Computed values

r2SCAN with HSE06 band edges predicts that NbNi₃ on Cd₂SeTe (001) (remark: this method failed its lab check) has a Schottky barrier Φ_n of -0.01 eV and a Schottky barrier Φ_p of 1.11 eV.